First-principles data

According to r²SCAN, KNa7Pb2O7 (space group P21/c) has a calculated spin-orbit-corrected direct band-gap energy of 1.10 eV. At the r²SCAN level, orthorhombic LaMg2Zn (space group Cmcm) shows an unscreened Drude plasma energy of 3.43 eV, a minimum unscreened plasma energy over polarizations of 2.87 eV, a position of the lowest plasmon resonance of 11.19 eV, a negative of the ratio of the real to the imaginary part of the permittivity at 633 nm of 0.53, a percentage of solar radiation absorbed by an opaque slab of 32 % and a daylight transmission at 10 nm thickness of 21 %. At the r²SCAN level, cubic Zr4Rh7Ge6 (space group Im-3m) (remark: metallic, and in good metals electrons carry most of the heat) shows a κe (Wiedemann–Franz, 300 K) of 7.6 W m-1 K-1, a Pugh ratio (K/G) of 1.96, a longitudinal sound velocity of 5.82 km s⁻¹, a vt of 3.21 km s⁻¹, an average sound velocity of 3.57 km s⁻¹, a Debye temperature of 423 K and a minimum lattice thermal conductivity of 1.1 W m-1 K-1. According to r2SCAN+rVV10, C10H23N2O2PS2 (space group P-1) has a calculated smallest direct band-gap energy Eg,dir of 3.93 eV.